First-principles data

r²SCAN run on Ga2Ru3Hf (P-3m1), (11-20) face, outermost layer Ga2Ru3Hf, subsurface Ga2Ru3Hf finished: tensile surface stress averaged over directions = 3.5 N/m
r²SCAN run on ScLaGe (I4/mmm), (001) face, outermost layer La, subsurface Ge finished: tensile surface stress averaged over directions = 1.4 N/m
r2SCAN+rVV10 run on La4Se3S (Cmmm), (201) face, outermost layer La, subsurface La2Se3S finished: tensile surface stress averaged over directions = 1.3 N/m
r2SCAN+rVV10 run on Ba3Zn2As4 (C2/m), (001) surface, ending in Ba over As finished: tensile surface stress averaged over directions = -0.4 N/m
r²SCAN run on SnIrY (Pnma), (001) face, outermost layer Y, subsurface Ir finished: tensile surface stress averaged over directions = 1.5 N/m
r2SCAN+rVV10 run on HfSrSb2 (R-3m), (10-11) face, outermost layer a half-occupied layer of Sr, subsurface Sb finished: tensile surface stress averaged over directions = 0.6 N/m
r²SCAN run on Ru2VGa (Fm-3m), (111) surface, ending in half a plane of Ga over Ru finished: tensile surface stress averaged over directions = 2.9 N/m
r²SCAN run on Ti2Se3 (R-3), (10-10) surface, ending in Ti2Se3 over Ti2Se3 finished: tensile surface stress averaged over directions = -0.5 N/m
r²SCAN run on TaSb2 (C2/m), (10-1) face, outermost layer Sb, subsurface Sb and Ta finished: tensile surface stress averaged over directions = 1.9 N/m
r²SCAN run on YNiBC (P4/nmm), (001) surface, ending in YC over B finished: tensile surface stress averaged over directions = 3.4 N/m
r²SCAN run on Pd13Ge2 (P-1), (023) surface, ending in Pd13Ge2 over Pd13Ge2 finished: tensile surface stress averaged over directions = 2.2 N/m
r²SCAN run on HoWB4 (Pbam), (010) surface, ending in B over B and Ho (remark: 4f levels left out) finished: tensile surface stress averaged over directions = 0.0 N/m
r²SCAN run on Cu2InGaSe4 (I-42m), (102) surface, ending in Se over Cu2InGaSe2 finished: tensile surface stress averaged over directions = 0.3 N/m
r²SCAN run on Zr6Rh2N (C2/m), (001) surface, ending in Zr over Rh finished: tensile surface stress averaged over directions = 0.1 N/m
r²SCAN run on Sn5InMg4 (P4/mmm), (001) face, outermost layer a half-occupied layer of In, subsurface Sn finished: tensile surface stress averaged over directions = 1.2 N/m
r²SCAN run on Ga2Fe5B2 (Cmce), (100) face, outermost layer Ga, subsurface 2 Fe finished: tensile surface stress averaged over directions = 0.8 N/m
r²SCAN run on Ga2PdTb (Cmcm), (110) face, outermost layer Tb, subsurface Pd finished: tensile surface stress averaged over directions = 1.1 N/m
r²SCAN run on TiCr2S4 (C2/m), (100) face, outermost layer Cr, subsurface 2 S finished: tensile surface stress averaged over directions = -0.2 N/m
r²SCAN run on GdH3 (P63/mmc), (0001) surface, ending in H over GdH finished: tensile surface stress averaged over directions = 1.3 N/m
r²SCAN run on PdAg2F6 (P4_2/mnm), (001) face, outermost layer Ag, subsurface 2 F finished: tensile surface stress averaged over directions = 0.1 N/m
r²SCAN run on Ca2NiN2 (I4/mmm), (101) surface, ending in Ca over N finished: tensile surface stress averaged over directions = 0.0 N/m
r²SCAN run on Mn2NdSi2 (I4/mmm), (101) face, outermost layer a half-occupied layer of Nd, subsurface Mn finished: tensile surface stress averaged over directions = 0.2 N/m
r²SCAN run on CuMnAs (Pnma), (100) face, outermost layer Mn, subsurface Cu finished: tensile surface stress averaged over directions = -1.0 N/m
r²SCAN run on HfSi (Cmcm), (010) face, outermost layer Si, subsurface Hf finished: tensile surface stress averaged over directions = 2.3 N/m
r²SCAN run on GdTiO3 (Pnma), (001) surface, ending in 2 O over O finished: tensile surface stress averaged over directions = 3.7 N/m
r2SCAN+U run on In2TiO3 (Pnma), (101) surface, ending in In over In and O finished: tensile surface stress averaged over directions = 0.3 N/m
r²SCAN run on FeMnGe (P-3m1), (10-10) face, outermost layer a half-occupied layer of Mn, subsurface FeGe finished: tensile surface stress averaged over directions = 1.2 N/m
r²SCAN run on Chevrel-phase Mo6SmS8, (11-20) face, outermost layer a half-occupied layer of S, subsurface a half-occupied layer of S and Mo finished: tensile surface stress averaged over directions = 1.1 N/m
r²SCAN run on AuPt3Mg4 (P4/mmm), (100) face, outermost layer a half-occupied layer of Mg, subsurface Pt3Au finished: tensile surface stress averaged over directions = 2.5 N/m
r2SCAN+rVV10 run on TaTe4 (P4/mcc), (210) face, outermost layer Te, subsurface Te, a half-occupied layer of Te and Te finished: tensile surface stress averaged over directions = 0.2 N/m
r²SCAN run on AlVMn2 (Fm-3m), (111) face, outermost layer a half-occupied layer of V, subsurface Mn finished: tensile surface stress averaged over directions = 0.0 N/m
r²SCAN run on NiScON (P4/mmm), (110) surface, ending in NiScON over NiScON finished: tensile surface stress averaged over directions = 2.8 N/m